Calculated properties

Within Tersoff (force field), rhombohedral ordered Si0.5Ge0.5 in R-3m, rhombohedral (+3% biaxial (11-20) strain at constant perpendicular cell length) is found to have an energy relative to the unstrained cell of 23.62 meV/atom and a mean in-plane stress, positive in tension of 5.551 GPa.
Within PBEsol, trigonal Cs2LiInF6 in P-3m1, trigonal (under +2.25% shear between [11-20] and [0001]) is found to have an energy relative to the unstrained cell of 0.107 meV/atom and a shear stress of 0.084 GPa.
Within r²SCAN, β-Ga2O3 in C2/m, monoclinic (+2.4% biaxial (100) strain at constant perpendicular cell length) is found to have an energy relative to the unstrained cell of 15.25 meV/atom and a mean in-plane stress, positive in tension of 9.182 GPa.
orthorhombic Ta2O5 in Cmmm, orthorhombic (under biaxial strain of +3.6% in the (100) plane) was studied in r²SCAN, where its energy relative to the unstrained cell equals 52.28 meV/atom and its mean in-plane stress, positive in tension equals 15.79 GPa.
wurtzite GaAs (+3% biaxial (11-20) strain at constant perpendicular cell length) was studied in r2SCAN+D3(BJ)-ATM, where its energy relative to the unstrained cell equals 21.90 meV/atom and its mean in-plane stress, positive in tension equals 4.866 GPa.
rhombohedral Na2PbSnCl6 in R3, rhombohedral (-3% [0001] uniaxial strain) was studied in AM05, where its energy relative to the unstrained cell equals 1.357 meV/atom and its uniaxial stress, positive in tension equals -0.420 GPa.
tetragonal Ga2Te5 in I4/m, tetragonal (+2.4% biaxial (001) strain at constant perpendicular cell length) was studied in PBEsol, where its energy relative to the unstrained cell equals 3.999 meV/atom and its mean in-plane stress, positive in tension equals 0.960 GPa.
Within r²SCAN, CaSr3S4 in P4/mmm (+3% biaxial strain in the (100) plane) is found to have an energy relative to the unstrained cell of 15.83 meV/atom and a mean in-plane stress, positive in tension of 3.050 GPa.
Within r2SCAN+D3(BJ), orthorhombic InSbS3 in Cmc21, orthorhombic (-1.2% [010] uniaxial strain) is found to have an energy relative to the unstrained cell of 0.409 meV/atom and a uniaxial stress, positive in tension of -0.470 GPa.
trigonal LiI in P-3m1, trigonal (-1% [1-100] uniaxial strain) was studied in rVV10, where its energy relative to the unstrained cell equals 0.102 meV/atom and its uniaxial stress, positive in tension equals -0.101 GPa.
Within PBEsol, monoclinic ordered Hf0.75Ti0.25O2 in C2/m, monoclinic (under biaxial strain of -2.4% in the (001) plane) is found to have an energy relative to the unstrained cell of 13.23 meV/atom and a mean in-plane stress, positive in tension of -7.399 GPa.
Within r²SCAN, tetragonal ordered Mg0.5Cd0.5Te in P-4m2, tetragonal (under biaxial strain of +2.4% in the (001) plane) is found to have an energy relative to the unstrained cell of 4.436 meV/atom and a mean in-plane stress, positive in tension of 0.868 GPa.
Within r²SCAN, alpha-Si3N4 in P31c (+3% biaxial strain in the (11-20) plane) is found to have an energy relative to the unstrained cell of 28.15 meV/atom and a mean in-plane stress, positive in tension of 14.01 GPa.
rock-salt MgO (under +3% shear between [001] and [110]) was studied in PET-MAD-S 1.6 (machine-learned potential), where its energy relative to the unstrained cell equals 4.119 meV/atom and its shear stress equals 4.732 GPa.
Within PET-MAD-S 1.6 (machine-learned potential), Cs2GeP2 in Ibam (-2.4% biaxial strain in the (100) plane) is found to have an energy relative to the unstrained cell of 6.993 meV/atom and a mean in-plane stress, positive in tension of -1.410 GPa.
orthorhombic VPd2 in Immm, orthorhombic (-2.4% [001] uniaxial strain) was studied in PET-MAD-S 1.6 (machine-learned potential), where its energy relative to the unstrained cell equals 4.675 meV/atom and its uniaxial stress, positive in tension equals -4.765 GPa.
Within rVV10, Sn2ZrF8 in C2/m (+2.4% biaxial strain in the (001) plane) is found to have an energy relative to the unstrained cell of 3.972 meV/atom and a mean in-plane stress, positive in tension of 1.596 GPa.
Within PBEsol, monoclinic ordered Na0.5Li0.5AuF4 in C2/m, monoclinic (under biaxial strain of +3.6% in the (001) plane) is found to have an energy relative to the unstrained cell of 6.654 meV/atom and a mean in-plane stress, positive in tension of 1.889 GPa.
Within r2SCAN+D3(BJ), orthorhombic AgHSe in Aem2, orthorhombic (under biaxial strain of +1% in the (100) plane) is found to have an energy relative to the unstrained cell of 0.329 meV/atom and a mean in-plane stress, positive in tension of 0.258 GPa.
Within HSE06, Al5As2Sb3 in R-3m (-2% biaxial strain in the (11-20) plane) (remark: doubtful) is found to have an energy relative to the unstrained cell of 5.681 meV/atom.
Within r²SCAN, tetragonal SnSSe in I41md, tetragonal (+1% [110] uniaxial strain) is found to have an energy relative to the unstrained cell of 0.377 meV/atom and a uniaxial stress, positive in tension of 0.478 GPa.
tetragonal TaP in I41md, tetragonal (-3.6% strain along the [001] axis, no transverse cell relaxation) was studied in revTPSS, where its energy relative to the unstrained cell equals 20.59 meV/atom and its uniaxial stress, positive in tension equals -12.27 GPa.
Within PBEsol, PbCd3Se3Te in Pmm2 (+1.5% biaxial strain in the (010) plane) is found to have an energy relative to the unstrained cell of 2.190 meV/atom and a mean in-plane stress, positive in tension of 0.742 GPa.
KNaPb2Br6 in R3 (+2.4% uniaxial strain along [1-100], other dimensions held) was studied in BEEF-vdW, where its energy relative to the unstrained cell equals 1.536 meV/atom and its uniaxial stress, positive in tension equals 0.587 GPa.